At the r2SCAN+rVV10 + harmonic transition-state theory on rescaled r2SCAN geometries and vibrations level, S migration by the interstitial mechanism in Cu (Fm-3m) (under 1 bar each of H2S and H2, as if the solution stayed dilute and no compound formed) (remark: not checked against measurements; the small cell strains the saddle, raising its energy) shows a log10 of the permeability in atoms/(m s) (100 °C) of -27.2, a log10 of the permeability in atoms/(m s) (400 °C) of -6.0 and a log10 of the permeability in atoms/(m s) (800 °C) of 4.0.